First-principles data

tetragonal ZrO2 [P4_2/nmc, #137], Pb_Zr defect by DFT (r2SCAN) → nearest-neighbor Pb-O distance (charge state 0) 2.11 Å, distance of the Pb atom from the lattice site, charge 0 0.00 Å
o-HfO2 [Pca2_1, #29], Pb_Hf defect by DFT (r2SCAN) (remark: this charge state isn't settled) → nearest-neighbor Pb-O distance (charge state +2) 2.06 Å, distance of the Pb atom from the lattice site, charge +2 0.14 Å, nearest-neighbor Pb-O distance (charge state +1) 2.09 Å, distance of the Pb atom from the lattice site, charge +1 0.05 Å